First-principles data

| Compound | Symmetry | Case | Method | Remark | Work function φ [eV] |
|---|---|---|---|---|---|
| ScRu2Bi(110) surface | Fm-3m | 6.8 Å film | r²SCAN | - | 4.0 |
| D019 MoIr3(0001) surface | - | 6.6 Å film | mBEEF | - | 5.6 |
| HfTaSe2Te2 | P2/m | nanosheet, 3 layers | LDA | - | 4.9 |
| AgCu3Al3(11-20) surface | R3m | 6.9 Å film | mBEEF | - | 4.3 |
| Mg3Ir2Ag(110) surface | P4/mmm | 4.5 Å film | MS-PBEl | - | 3.4 |
| TiGe(001) surface | Cmcm | 12.8 Å film | vdW-DF2 | - | 3.9 |
| La2AgGa2(100) surface | P4/mbm | 14.2 Å film | r²SCAN+D3(BJ) | - | 3.1 |
| V4AuSiC2 | P-6m2 | (11-20) surface, 5.8 Å film | rMS-RPBEl | - | 3.9 |
| HfTaAu(100) surface | P4/nmm | 5.1 Å film | r²SCAN | - | 3.8 |
| Rh2Cu5(110) surface | C2/c | 8.3 Å film | LDA | - | 4.9 |
| Sc4S | R-3m | (10-11) surface, 5.8 Å film | r²SCAN+rVV10 | doubtful: the cells may differ in a second way, such as a distortion that only some of them made, so their differences needn't come from the stated change | 3.5 |
| L12 Pt3Sn(311) surface | Pm-3m | 6.0 Å film | vdW-DF2 | - | 5.2 |
| MoRu2Co | P-6m2 | (11-20) surface, 8.1 Å film | HSE | - | 4.0 |
| Co3Ga2Ge2(100) surface | Immm | 9.7 Å film | optB88-vdW | - | 4.9 |
| Co3PtPd(11-20) surface | R3m | 9.2 Å film | LDA | - | 4.9 |
| La2Pd6Zn(10-10) surface | P-3m1 | 9.9 Å film | HSE | doubtful | 3.1 |